Computed values

Crystal; Case; Functional; Remark; Mean length of the Y atom's bonds to the host (in the fourth atomic layer) [Å]
GaN (000-1) face covered with adsorbed hydrogen; neutral Y atom on Ga's site, 0.75 ML H coverage, 1.05 nm² surface cell; r2SCAN+rVV10; includes a rearrangement of the surface; 2.32